First-principles data

Y2Cu3InGa4 [C222], Sn substituting for Ga (site 1 of 3), 1 in 12 by r2SCAN+SOC -> density of states within about 0.4 eV of the Fermi energy 0.320 states/eV per atom
orthorhombic SrCaCuGe2Si [Fmmm, #69], neutral Ca on the Sr site (Ca_Sr), 24-atom supercell by r2SCAN meta-GGA -> density of states within about 0.4 eV of the Fermi energy 0.209 states/eV per atom
tetragonal FeCo4Ga3 [P4/mmm, #123], neutral vacancy on the Co sublattice (V_Co) (14-fold site), 32-atom supercell by r2SCAN meta-GGA (remark: doubtful) -> density of states within about 0.4 eV of the Fermi energy 0.352 states/eV per atom, spin polarization near EF 12.52 %, net μ_spin per cell 20.85 μ_B, largest local magnetic moment (spin contribution) 3.085 μ_B
orthorhombic La3Pd(110) [Cmcm, #63], 11.0 Å slab by r2SCAN meta-GGA -> density of states within about 0.4 eV of the Fermi energy 1.237 states/eV per atom
TiTa2Nb5 [I4/mmm] by DFT (PBEsol) -> density of states within about 0.4 eV of the Fermi energy 1.490 states/eV per atom
BaZnIn6 [P4/mmm], neutral In vacancy (next to 5 In), 32-atom cell by DFT-LDA -> density of states within about 0.4 eV of the Fermi energy 0.327 states/eV per atom
IrNi2Ge2Si [P4mm] by DFT-LDA -> density of states within about 0.4 eV of the Fermi energy 0.532 states/eV per atom
monoclinic Zr5P2Se4 [C2/m, #12], Sc atom occupying a Zr lattice site (Sc_Zr) (site 1 of 3), 1/15 substitution by rVV10 -> density of states within about 0.4 eV of the Fermi energy 0.428 states/eV per atom
trigonal HfTa5C6 [P-3m1, #164], neutral vacancy on the Ta sublattice (V_Ta) (site 2 of 3), 48-atom supercell by HSE03 -> density of states within about 0.4 eV of the Fermi energy 0.245 states/eV per atom
Cr3Si-type Mo3Pt by r2SCAN+SOC -> density of states within about 0.4 eV of the Fermi energy 0.960 states/eV per atom
tetragonal ordered LaPt2Ga1.5Al0.5 [P-4m2, #115] by WC -> density of states within about 0.4 eV of the Fermi energy 0.675 states/eV per atom
Hf4SbAs2P [P-6m2], Sn substituting for Sb, 1 in 4 by r2SCAN meta-GGA -> density of states within about 0.4 eV of the Fermi energy 0.301 states/eV per atom
hexagonal ordered Ta0.5Nb0.5C [P-6m2, #187], neutral interstitial N atom (N_i), 32-atom supercell by HSE06 hybrid DFT -> density of states within about 0.4 eV of the Fermi energy 0.276 states/eV per atom
cubic K2HfNbO6 [Fm-3m, #225], Ba atom occupying a K lattice site (Ba_K), 1/8 substitution by r2SCAN meta-GGA -> density of states within about 0.4 eV of the Fermi energy 0.428 states/eV per atom
hexagonal Mg3RuRh2Sn3 [P-62m, #189] by r2SCAN meta-GGA -> density of states within about 0.4 eV of the Fermi energy 0.450 states/eV per atom
tetragonal Ag9ZnAl2 [P4/mmm, #123], Pt atom occupying an Ag lattice site (Pt_Ag) (site 3 of 4), 1/18 substitution by r2SCAN meta-GGA -> density of states within about 0.4 eV of the Fermi energy 0.293 states/eV per atom